{"formula": "W3Ge2Si4", "sg": "C2/m", "xc": "r2SCAN", "average bond length from Ge to its 10 closest atoms [Å]": 2.666}